First-principles data

Cu6Ni5Rh (001) surface [P2/m], thickness t = 6.1 Å by r²SCAN (remark: doubtful) -> work function Φ 4.97 eV
NbRu6Ti5 (001) surface [Immm], thickness t = 13.0 Å by HSE06 -> work function Φ 4.57 eV
Co3Cr (100) surface [I4/mmm], thickness t = 3.5 Å by PBEsol -> work function Φ 4.60 eV
Ge6NbTi2, (001) surface slab, t_film ≈ 14 Å, surface ∥ parent {0001}_hex, Hf replacing the outermost Ti by HSE06 -> work function Φ 3.72 eV
CInTiV (11-20) surface [P63mc], thickness t = 7.6 Å by HSE06 -> work function Φ 3.53 eV
MgHf2Ir3 [P4/mmm], (101) surface, 9.0 Å film by MS0 -> work function Φ 3.70 eV
RuRh3 [P63/mmc], (10-10) surface, 9.3 Å film by PBEsol -> work function Φ 5.19 eV
Al5CuIr4 (101) surface [P4/mmm], thickness t = 8.8 Å by vdW-DF-C09 -> work function Φ 4.03 eV
elemental selenium (Se) [Cmcm], (100) surface plane, thickness t = 12.4 Å by r²SCAN (remark: doubtful) -> work function Φ 4.80 eV; vs experiment: Se (grey, P3121): work function = 5.9 eV
CoFePt2 (010) surface [Cm], thickness t = 4.0 Å by HSE06 (remark: doubtful) -> work function Φ 4.20 eV
Pd5Sn (100) surface [C2/m], thickness t = 8.3 Å by HSEsol -> work function Φ 4.86 eV
La4Cu2O [I4/mmm], (100) surface, 4.9 Å film by HSE06 -> work function Φ 2.48 eV
molybdenum hemicarbide (Mo2C) [R-3m], (11-20) surface plane, thickness t = 5.9 Å by HISS -> work function Φ 4.02 eV; vs experiment: Mo2C (phase not stated): work function = 4.74 eV
4H hexagonal elemental silver (10-11) surface, thickness t = 4.2 Å by PBEsol -> work function Φ 4.67 eV; vs experiment: Ag (phase not stated): work function = 4.5 eV (approximate value, before Cs deposition)
Co3Nb, (0001) surface slab, thickness ≈ 14 Å by HSE06 (remark: doubtful) -> work function Φ 4.65 eV
Al2CoHf (001) surface [Cmcm], thickness t = 9.9 Å by PBEsol -> work function Φ 3.94 eV
F7In3Se, neutral fluorine monovacancy (site 1 of 3) in a sheet, calculated in a cell of 33 atoms by WC (remark: doubtful) -> work function Φ 4.49 eV
PdCo2NiGe2 [P3m1], (11-20) surface, 8.0 Å film by r²SCAN (remark: doubtful) -> work function Φ 4.75 eV
α′-Ag3In (111) surface [Pm-3m], thickness t = 9.6 Å by rSCAN -> work function Φ 4.53 eV
Ti3Mo2Pt [Cmmm], (010) surface, 13.2 Å film by HSE06 -> work function Φ 4.25 eV
GeScTe3 [P21/m], two-dimensional crystal, 2-layer stack by rVV10 -> work function Φ 5.57 eV
Ir3PtGa4 [P4/mmm], (110) surface, 10.3 Å film by r²SCAN -> work function Φ 5.01 eV
Ir3Ru (110) surface [P4/mmm], thickness t = 3.8 Å by HSE06 -> work function Φ 5.60 eV
AlInLa2Pd4 (10-10) surface [P-3m1], thickness t = 3.9 Å by PBEsol (remark: doubtful) -> work function Φ 3.19 eV